Computed values

Crystal	Space group	System	Method	Remark	Static εr	expt.
Ga3AlPAs3	No. 25	uniaxial ε_[010] = +1.5%, ε⊥ = 0	r²SCAN	doubtful	12.4	-
MgSeO4	No. 82	(001) plane strained biaxially by +0.75%	r²SCAN	-	3.6	-
LiTiPtTl	No. 216	-	GGA-PBEsol	-	31.9	-
double perovskite NaK2GaF6	-	-	GGA-PBEsol	-	9.0	-
BaSrHf3Se8	No. 8	-	GGA-PBEsol	doubtful	23.2	-
rock-salt SrO	Fm-3m	-	r²SCAN	-	17.0	static permittivity 13.3 (273 K, at 2 MHz)
Cd2As3P	C2	-	GGA-PBEsol	doubtful	19.7	-
Ba3SrCa2S6	No. 8	-	GGA-PBEsol	-	13.6	-
chalcopyrite ZnSiAs2	-	at 0.5 gigapascals	r²SCAN	-	12.5	-
CsBe4P3	No. 123	-	GGA-PBEsol	doubtful	15.2	-
CaMg2Se3	No. 71	-	r²SCAN	-	19.9	-
LuRhF6	R-3	-	r²SCAN	-	5.7	-